{"compound": "RbLi2F3", "space_group": "Immm, orthorhombic", "method": "r2SCAN+SOC", "electron effective mass [electron masses]": 0.57}
{"compound": "SrCa3O8", "space_group": "P2, monoclinic", "method": "MS2", "electron effective mass [electron masses]": 1.12}
{"compound": "Ca3Al2Se6", "space_group": "R3", "method": "rSCAN", "electron effective mass [electron masses]": 0.32}
{"compound": "Li2YBiTe4", "space_group": "P2/m, monoclinic", "method": "AM05", "remark": "doubtful", "electron effective mass [electron masses]": 0.26}
{"compound": "TiAsPS6", "space_group": "R3", "method": "DFT (LDA)", "electron effective mass [electron masses]": 1.60}
{"compound": "NaTaF6", "space_group": "Fm-3m, cubic", "method": "SCAN", "remark": "doubtful", "electron effective mass [electron masses]": 6.96}
{"compound": "BeCd4S2Se3", "space_group": "R3m, rhombohedral", "method": "DFT-PBEsol", "electron effective mass [electron masses]": 0.10}
{"compound": "Be2SeS", "space_group": "Imma, orthorhombic", "method": "DFT-r2SCAN", "electron effective mass [electron masses]": 0.49}
{"compound": "CsBeCl3", "space_group": "C2/m, monoclinic", "method": "optPBE-vdW", "electron effective mass [electron masses]": 0.41}
{"compound": "ScInY2N4", "space_group": "C2/m, monoclinic", "method": "HISS", "electron effective mass [electron masses]": 0.38}
{"compound": "RbK2P", "space_group": "Fm-3m, cubic", "method": "DFT-r2SCAN", "electron effective mass [electron masses]": 0.19}
{"compound": "Ba2TiPbO6", "space_group": "Amm2, orthorhombic", "method": "AM05", "electron effective mass [electron masses]": 0.53}
{"compound": "Sc2InGaN4", "space_group": "R-3m, rhombohedral", "method": "DFT-r2SCAN", "electron effective mass [electron masses]": 0.62}
{"compound": "Li2SnSSe2", "space_group": "Imm2, orthorhombic", "method": "TPSS", "electron effective mass [electron masses]": 0.31}
{"compound": "CsRbH2Cl4", "space_group": "I422, tetragonal", "method": "DFT-HSE06", "electron effective mass [electron masses]": 0.43}
{"compound": "MgCd3Te2S2", "space_group": "Fmm2", "method": "AM05", "electron effective mass [electron masses]": 0.12}